With DFT (PBEsol), we obtain for Cs2AgCoI2Cl4 (C2/m, #12) an enthalpy of mixing ΔH_mix from the P-3m1 end members Cs2AgCoCl6 and Cs2AgCoI6 of 1.470 meV atom⁻¹.